First-principles data

We ran HSE06 on BaSrRhH5 in Imm2 (+1.2% uniaxial strain along [100]) and found that its lattice parameter along the a axis is 5.441 Å, its b-axis length is 5.575 Å, its lattice constant c is 7.943 Å, its density is 4.589 g/cm^3, its avg. NN distance rNN is 1.962 Å and its minimum distance from Rh to its nearest neighbors is 1.678 Å. We ran SG4 on the nickel silver selenide Ni5AgSe in P4/mmm, #123 (constrained to the Pd5AgSe lattice) and found that its N(E) within ~0.2 eV of EF is 1.620 states/eV per atom. We ran rVV10 on C5H13Cl3N2Mn in P21, #4 and found that its lowest optical phonon frequency at Γ (imaginary shown as negative) is 34.95 1/cm. When MgMoMn2B4 in Pmmm is calculated with r2SCAN, the θD from elastic constants is 766.7 K. When the strontium calcium chloride Sr2CaCl6 in C2/m, #12 is calculated with PBEsol (remark: without LO-TO splitting), the top zone-centre optical mode is 282 1/cm. When Sn7Ge2Si5 in R3m, #160 is calculated with BEEF-vdW, the N(E) within ~0.4 eV of EF is 0.099 states/eV per atom. We ran PET-OMat-S (machine-learned potential) on IrAgZnGa in F-43m (on the lattice of IrRhZnGa) and found that its B0 is 216 GPa. When Ba2Cu2Cd2O5 in C2/m is calculated with HSE06, the volume per atom is 15.5 Å³ per atom.